Computed values

Formula; System; Method; Remark; Core-level In 3d binding-energy shift (relative to its element's mean in the defect-free film, highest of 25 sites where that is In) [eV]; Scatter (1σ) of the core-level In 3d binding-energy shift (over 25 sites where that is In) [eV]; Core-level In 3d binding-energy shift (relative to its element's mean in the defect-free film, mean over the 3 sites where it's bonded to 3 O) [eV]; Core-level In 3d binding-energy shift (relative to its element's mean in the defect-free film, mean over the 20 sites where it's bonded to 4 O) [eV]
amorphous InGaZnO4 of low density (5.53 g/cm³); metal with a share of the trapped electrons at an O vacancy (charge 0); LAK ΔSCF on r2SCAN geometries; "not checked against measurements; a learned potential made the glass; some sites may ionize in a larger cell; some sites include a lasting rearrangement of the glass"; 0.59; 0.33; 0.15; -0.37